DFT results

formula & space group & system & functional & remark & result \\
\hline
Cs$_{2}$TlSb & Imm2, #44 & - & PET-OMAD-S+D3(BJ) (machine-learned potential) & doubtful: it relaxed to a cell whose proportions differ from the given one's by over 8% & E$_{f}$ -0.4 eV per atom \\
SrPd$_{4}$Ag & F-43m, #216 & substitutional Cd on the Ag site (Cd$_{Ag}$), dopant: Cd, 12.5% & OFR2 & - & electronic density of states near the Fermi level (within about 0.4 eV) 0.618 states/eV per atom \\
ordered In$_{0.4}$Ga$_{0.6}$P$_{0.8}$As$_{0.2}$ & Imm2, #44 & neutral P self-interstitial (P$_{i}$), 30-atom cell, chemical potentials of the pure elements & LDA & doubtful: it includes the strain energy of another functional's geometry & formation energy E$_{f}$ 2.4 eV \\
AsSeCl & P63mc & sheet, 1 layer & rVV10 & doubtful & ionization potential 7.1 eV \\
BaAg$_{2}$F$_{8}$ & I422, #97 & - & vdW-DF2 & - & calculated max. energy gap near E$_{F}$ 1.785 eV; calculated HOMO-LUMO gap 1.785 eV \\
YPd3Au4 & Immm & (100) surface, 5.9 Å film & r2SCAN & - & mean nearest-neighbour distance 2.820 angstrom; slab thickness d between the centres of the outermost atoms 4.066 angstrom; smallest interatomic separation 2.769 angstrom \\
LaCu$_{4}$Al & Cmmm, #65 & - & WC & - & calculated electronic band gap 0.0 eV \\
HgZn$_{2}$STe$_{2}$ & Cm, #8 & - & Stillinger-Weber (force field) & - & atomic volume 27 A^3/atom \\